DFT results

Q: What does r2SCAN+rVV10 give for Ga3Al2SbAs4 (#8)?
A: The E_form is -0.44 eV per atom.